| Formula | Case | Theory | Remark | Result |
|---|---|---|---|---|
| non-crystalline In-Ga oxide of metal composition In:Ga = 1:5 | O atom (neighbours Ga at 1.84 Å (which has 4 O), Ga at 1.96 Å (5 O), In at 2.12 Å (5 O)), defect-free quenched configuration #7, spectral broadening 1 eV, measured ZnO peak used as the energy calibration standard | LAK with a full core hole on r2SCAN geometries | not checked against measurements; a learned potential made the glass | O K-edge absorption intensity at the top of peak 1 of 3 (as a cross section) 1.01 Mb; O K-edge XAS intensity at the top of peak 2 of 3 (as a cross section) 0.75 Mb; peak absorption cross section σ_peak at the oxygen K edge (3rd peak out of 3) 0.66 Mb |
| unsupported 6-cation-layer (100) slab cleaved from ferroelectric o-HfO₂ (Pca21) | polar axis c, 1×2 cell, bare, doped with 1 N for O and 1 F for O per 51 Å² cell, dopants in the second cation layer | r2SCAN on r2SCAN+rVV10 geometries | the same calculation in r2SCAN+rVV10 missed its lab check; the doped film is only metastable; the doped film is only metastable with the dopants in the middle | ΔE_seg referenced to the centre of the slab (negative favours segregation) -0.124 eV per N |